crystal & case & method & result \\
\hline
gaseous CrOF⁺ & triplet, cation of: fluorooxochromium & ωB97X-D3(BJ) & q$_{Hirshfeld}$(Cr) 1.29 e; q$_{Hirshfeld}$(O) -0.10 e; q$_{Hirshfeld}$(F) -0.18 e; Cr Hirshfeld spin population 2.26; O Hirshfeld spin population -0.32; F Hirshfeld spin population 0.05 \\
gaseous CrF2⁻ & sextet, anion of: chromium difluoride & ωB97X-D3(BJ) & q$_{Hirshfeld}$(Cr) 0.01 e; per-atom F Hirshfeld charge -0.51 e; Cr Hirshfeld spin population 4.84; Hirshfeld spin population on each F atom 0.08 \\
gaseous CrOCl2⁺ & doublet, cation of: dichlorooxochromium & ωB97X-D3(BJ) & q$_{Hirshfeld}$(Cr) 0.91 e; q$_{Hirshfeld}$(O) -0.09 e; per-atom Cl Hirshfeld charge 0.09 e; Cr Hirshfeld spin population 1.19; O Hirshfeld spin population -0.18; Hirshfeld spin population on each Cl atom -0.01 \\
gaseous CrBr2⁺ & quartet, cation of: chromium dibromide & ωB97X-D3(BJ) & q$_{Hirshfeld}$(Cr) 0.81 e; per-atom Br Hirshfeld charge 0.10 e; Cr Hirshfeld spin population 3.32; Hirshfeld spin population on each Br atom -0.16 \\
gaseous Cr(CO)5⁻ & doublet, anion of: pentacarbonylchromium & ωB97X-D3(BJ) & q$_{Hirshfeld}$(Cr) 0.12 e; lowest carbonyl ligand Hirshfeld charge q(CO) -0.26 e; most positive Hirshfeld charge on a single CO ligand -0.21 e; Cr Hirshfeld spin population 0.34; minimum Hirshfeld spin population on a single CO ligand -0.01; highest integrated spin density on one carbonyl ligand (Hirshfeld partitioning) 0.16 \\
gaseous CrCl2⁻ & sextet, anion of: chromium dichloride & ωB97X-D3(BJ) & q$_{Hirshfeld}$(Cr) 0.04 e; per-atom Cl Hirshfeld charge -0.52 e; Cr Hirshfeld spin population 4.79; Hirshfeld spin population on each Cl atom 0.10 \\
gaseous CrO2(OH)⁻ & triplet, anion of: hydroxodioxochromium & ωB97X-D3(BJ) & q$_{Hirshfeld}$(Cr) 0.50 e; charge from Hirshfeld population analysis on each terminal O bound to the central Cr -0.55 e; Hirshfeld charge on the hydroxyl group -0.39 e; Cr Hirshfeld spin population 2.02; spin population (Hirshfeld) of each terminal oxygen attached to the central chromium -0.05; Hirshfeld ρ$_s$(OH ligand) 0.08 \\
gaseous CrOCl3⁺ & singlet, cation of: trichlorooxochromium & ωB97X-D3(BJ) & q$_{Hirshfeld}$(Cr) 0.72 e; q$_{Hirshfeld}$(O) -0.08 e; per-atom Cl Hirshfeld charge 0.12 e \\
gaseous CrOF2 & name: difluorooxochromium & ωB97X-D3(BJ) & q$_{Hirshfeld}$(Cr) 0.86 e; q$_{Hirshfeld}$(O) -0.28 e; per-atom F Hirshfeld charge -0.29 e; Cr Hirshfeld spin population 2.11; O Hirshfeld spin population -0.22; Hirshfeld spin population on each F atom 0.06 \\
gaseous Cr(PF3) & name: (trifluorophosphine)chromium & ωB97X-D3(BJ) & q$_{Hirshfeld}$(Cr) -0.07 e; Hirshfeld charge of the trifluorophosphine ligand 0.07 e; Cr Hirshfeld spin population 5.75; Hirshfeld spin population on the trifluorophosphine ligand 0.24 \\
gaseous CrO2Br & name: bromodioxochromium & ωB97X-D3(BJ) & q$_{Hirshfeld}$(Cr) 0.74 e; per-atom O Hirshfeld charge -0.30 e; q$_{Hirshfeld}$(Br) -0.14 e; Cr Hirshfeld spin population 1.16; Hirshfeld spin population on each O atom -0.07; Br Hirshfeld spin population -0.01 \\
gaseous CrOBr⁻ & quintet, anion of: bromooxochromium & ωB97X-D3(BJ) & q$_{Hirshfeld}$(Cr) 0.12 e; q$_{Hirshfeld}$(O) -0.63 e; q$_{Hirshfeld}$(Br) -0.49 e; Cr Hirshfeld spin population 3.98; O Hirshfeld spin population -0.06; Br Hirshfeld spin population 0.08 \\
gaseous CrF4 & name: chromium tetrafluoride & ωB97X-D3(BJ) & q$_{Hirshfeld}$(Cr) 0.90 e; per-atom F Hirshfeld charge -0.22 e; Cr Hirshfeld spin population 1.77; Hirshfeld spin population on each F atom 0.06 \\
gaseous CrOCl4⁺ & doublet, rearranged, cation of: tetrachlorooxochromium & ωB97X-D3(BJ) & q$_{Hirshfeld}$(Cr) 0.68 e; q$_{Hirshfeld}$(O) -0.13 e; lowest Hirshfeld (stockholder) charge at any one chlorine centre -0.01 e; maximum Hirshfeld partial charge among the Cl atoms 0.25 e; Cr Hirshfeld spin population 0.98; O Hirshfeld spin population -0.16 \\
gaseous CrS⁺ & quartet, cation of: chromium monosulfide & ωB97X-D3(BJ) & q$_{Hirshfeld}$(Cr) 0.87 e; q$_{Hirshfeld}$(S) 0.13 e; Cr Hirshfeld spin population 4.23; S Hirshfeld spin population -1.23 \\
gaseous CrO2Cl⁻ & triplet, anion of: chlorodioxochromium & ωB97X-D3(BJ) & q$_{Hirshfeld}$(Cr) 0.48 e; per-atom O Hirshfeld charge -0.52 e; q$_{Hirshfeld}$(Cl) -0.43 e; Cr Hirshfeld spin population 2.04; Hirshfeld spin population on each O atom -0.05; Cl Hirshfeld spin population 0.06 \\